Calculated properties

At the r2SCAN meta-GGA level, Ni5Ir intermetallic (space group C2/m, #12) shows a magnetisation of 0.83 T and a spin polarisation at Fermi level of -71 %.